Calculated properties

Within r2SCAN+U, Ba2GaWO6 (barium gallium tungsten oxide) in R-3m is found to have a n(Ba 5p) per atom summed over filled states of 5.9, a centroid of the occupied Ba 5p PDOS (E$_{VBM}$ = 0) of -12.80 eV, a n(Ga 4s) per atom summed over filled states of 0.5, a centroid of the occupied Ga 4s PDOS (E$_{VBM}$ = 0) of -8.31 eV, a n(Ga 4p) per atom summed over filled states of 0.7 and a centroid of the occupied Ga 4p PDOS (E$_{VBM}$ = 0) of -5.99 eV. Ni$_{2}$HfGe in P6$_{3}$/mmc was studied in DFT (r2SCAN), where its density of states at the Fermi level with spin-orbit coupling equals 0.74 per eV per atom. Within r2SCAN+rVV10, Hg$_{2}$MnTe$_{3}$ in P3m1 is found to have a conduction-band effective mass of 0.05 m_e. Within DFT (r2SCAN), LaV2Si2C in P4/mmm is found to have a d ln μ/d ln V of the magnetic moment μ of 2.62 and a modulus of hydrostatic compression of 143 GPa. BaIr$_{2}$P$_{2}$ in I4/mmm was studied in DFT (r2SCAN), where its electric field gradient V$_{zz}$ at Ba equals -8.01 ×10²¹ V/m², its Ba-site field-gradient asymmetry parameter equals 0.00, its Ba quadrupolar coupling constant C$_{Q}$ (absolute value) equals 45.7 MHz, its highest Ba NQR frequency equals 22.9 MHz, its electric field gradient V$_{zz}$ at P equals -3.51 ×10²¹ V/m² and its P-site field-gradient asymmetry parameter equals 0.00. Within DFT (r2SCAN), CdGaTaO$_{5}$ in C2/c is found to have a nearest-neighbour Ga–O distance of 1.82 Å, a nearest-neighbour Ta–O distance of 1.96 Å and a nearest-neighbour Cd–O distance of 2.24 Å. Zr$_{4}$Ru$_{3}$Cu in Pmmm was studied in DFT (r2SCAN), where its volume-normalised absorption cross-section of a small spherical particle in water over 400–700 nm equals 13 μm²/μm³ and its volume-normalised absorption cross-section of a small spherical particle in water over 700–1350 nm equals 4.1 μm²/μm³. Ag$_{2}$CuCdCl$_{6}$ in P1 was studied in r2SCAN shifted to the HSE06 gap, where its theoretical offset of the absorption onset above the band gap equals 0.09 eV, its threshold energy for direct absorption of 10 per micrometer equals 2.01 eV and its photovoltaic efficiency limit of a 0.5 μm film from direct optical transitions equals 21.3 %. Within DFT (r2SCAN), Na3AgO2 in Ibam is found to have an electron effective mass m$_{e}$* along the a direction of 0.61 m_e, an electron effective mass along [010] of 0.72 m_e and an electron effective mass m$_{e}$* along the c direction of 0.77 m_e. NaCaPuF6 in P3 was studied in DFT (r2SCAN), where its E$_{f}$ equals -3.9 eV atom⁻¹. AuSnF6 in P-1 was studied in r2SCAN+rVV10, where its stiffness matrix element C$_{45}$ equals 0.3 GPa, its stiffness matrix element C$_{46}$ equals 5.9 GPa and its stiffness matrix element C$_{56}$ equals 8.0 GPa. CuPdP2O7 in C2 was studied in r2SCAN+U, where its n(O 2p) per atom summed over filled states equals 5.0 and its centroid of the occupied O 2p PDOS (E$_{VBM}$ = 0) equals -4.40 eV. ordered Rb0.25K0.5Li0.25Cl in Cmcm, no. 63 was studied in r2SCAN+rVV10, where its cell volume per atom equals 29 Å3/atom. Cu$_{3}$Zn$_{2}$ in R$\bar{3}$m was studied in DFT (r2SCAN), where its bandwidth of hyperbolic dispersion equals 0.00 eV and its interband ε$_{2}$ averaged over 800–2500 nm equals 17. Mg2Rh2P in P4/mbm was studied in DFT (r2SCAN), where its interband ε$_{2}$ averaged over 800–2500 nm equals 20. TiMnSb in Pnma was studied in DFT (r2SCAN), where its cell volume per atom equals 18 Å3/atom.